Computed values

PBE run on β-Si₃N₄ (P6₃/m, no. 176) finished: calculated minimum direct band gap = 4.473 eV [measured: Si3N4 (c (cubic), Fd-3m): band gap = 4.8 eV]